{"formula": "La2O", "sg": "P4/mmm", "case": "N substituting for O, 1 in 8", "xc": "HSE06", "ΔE_sub [eV]": 2.94}